First-principles data

| compound | space group | theory | volume [Å³/atom] |
|---|---|---|---|
| SnSi3 | Pmmn, No. 59 | GFN1-xTB (tight binding) | 24.2 |
| Hf2Ge | I4/mcm, No. 140 | r²SCAN | 19.2 |